DFT results

DFT (LDA) run on Pb₄SSe₂Te (space group #166), ordered, space group R3m, 40% unlike pairs (remark: doubtful: it includes the strain energy of another functional's geometry) finished: E − E(R3m order, 20% unlike pairs) = 0.290 meV per atom
r2SCAN+D3(BJ)-ATM run on W₂S₃Se (space group #160), ordered, space group R3m, 5% unlike pairs finished: E − E(R3m order, 20% unlike pairs) = 0.055 meV per atom
DFT-r2SCAN run on Al5N2PAs2 (space group R3m), R3m order with 10% unlike pairs finished: E − E(R3m order, 20% unlike pairs) = -0.880 meV per atom
DFT-HSE06 run on ScIn₂Al₂N₅ (space group #160), ordered, space group R3m, 10% unlike pairs (remark: doubtful: it includes the strain energy of another functional's geometry) finished: E − E(R3m order, 20% unlike pairs) = -4.161 meV per atom